compound, space group, functional, result
Hg3SO4, "C2/m, no. 12", r²SCAN+D4, magnetic moment 0.0 μB/atom
K4MgP2, "R-3m, no. 166", r2SCAN meta-GGA, magnetic moment 0.0 μB/atom
LaCuO3, "Imma, no. 74", r2SCAN meta-GGA, crystal density 7.24 g/cm3; ΔE vs. competing phases -27 meV per atom; cohesive energy per atom 5.54 eV per atom
LuAgPb, "P-62m, no. 189", r2SCAN meta-GGA, shear modulus μ 34 GPa; modulus of elasticity in tension 89 GPa